α-cristobalite SiO2(101) with 4.9 single silanols per nm², band of the torsion of OH bonded to Hf (one mode per cell) at the reacting site before the step O-Hf(C5H5)(NMe2)(OH)* + H2O → O-Hf(C5H5)(OH)2* + HNMe2 (earlier: HfCp(NMe2)3 binds at O-H and loses NMe2 as HNMe2, then H2O replaces the grafted group's NMe2 with OH, releasing HNMe2), 1.6 nm² cell
functional: r²SCAN+rVV10
remark: less sure, as it couples to atoms that were held
assigned motion's contribution to the vibrational band: 77 %